B2GP-PLYP-D3(BJ)//ωB97X-D3(BJ) gives gaseous Mo(acac)2 (name: bis(acetylacetonato)molybdenum) (remark: not checked against measurements; a ground state's spin is unsure) an AEA (anion rearranges) of 0.60 eV and a vertical detachment energy of the rearranged anion of 1.49 eV.
ωB97M-V//ωB97X-D3(BJ) predicts that the gas-phase atomization of ReBr to Re + Br (remark: not checked against measurements; includes a large, rough spin-orbit shift; a ground state's spin is unsure) has a 0 K bond dissociation energy of 2.32 eV.
HSE06 hybrid DFT gives a Si dangling bond (backed by two Ge and one O) with added H near the interface of HfO2/SiO2 on Si0.75Ge0.25(001) strained to Si (0.4 Å into the Si0.75Ge0.25 from interface 4, the lower (001) face of Si0.75Ge0.25 against SiO2) (remark: one site in one model; a lower structure may be missing; this method missed its lab check) a ΔE_rxn for passivation at EF = (EC + EV)/2 of Si0.75Ge0.25 (molecular H2 reservoir, negative = exothermic) of -1.38 eV.
PBE0-D3(BJ) on r2SCAN+rVV10 geometries gives one Ne atom in organosilicate glass (SiCOH) with one methyl group to each Si (modelled as Si22C22O33H66) (at one cell's bottleneck, centred 1.44 Å from the nearest atom of the undisturbed glass, closest contact Ne to H 2.37 Å) (remark: not checked against measurements; the glass is a bond-switching model) a bottleneck energy of the easiest permeation path through the glass, relative to the permeant in vacuum of 0.30 eV and a diffusion activation energy ED (maximum along the most favourable pathway through the glass, measured from the most stable site) of 0.36 eV.
optB88-vdW//rev-vdW-DF2 gives the elementary step CH3C(CH3)N* + * → CH3C(CH2)N* + H* on Mo3Si(110) with Si termination (remark: not checked against measurements) a reaction energy with each species adsorbed separately of 0.29 eV.
HSE06 on r2SCAN geometries gives the recoil ejection of SiF from the surface of (100) face of silicon, 2×1 reconstructed and covered with one hydrogen per dimer atom, after 5.1 hydrogen atoms per square nanometer are swapped for fluorine (SiF recoiling as a unit along the outward normal, bound to the surface by 3 Si–Si bonds, its Si initially 1.52 Å below the uppermost atom, 1.18 nm² supercell at 0 K) (remark: the same calculation in r2SCAN missed its lab check on differences between elements' cohesive energies) an energy cost of removing a neutral SiF group with both fragment and surface held rigid of 6.40 eV.
ωB97M-V/C-PCM//B3LYP-D4 with no outer waters predicts that the reaction of [VO(OH)3] with C2H5NO2 in water to give [VO2(C2H4NO2)(H2O)] and H2O (ligand, in any protonation state: glycinate) (remark: not checked against measurements, and ωB97M-V/SMD's mean absolute error on binding constants is 8.1 log units) has a log Keq at 25 °C of 2.1.
r2SCAN+rVV10 predicts that MoO2Cl2 adsorbed on bare hexagonal La2O3(0001) (coverage 0.83 per nm², intact) has an E_def(surface) of 0.77 eV, a ΔE_def of the adsorbate of 1.49 eV, a ΔE_int of the deformed adsorbate and slab of -4.87 eV, an Ec^nl contribution to E_ads of -0.42 eV, a change in zero-point energy upon adsorption of 0.03 eV and a top harmonic vibrational wavenumber of the adsorbate of 937 cm-1.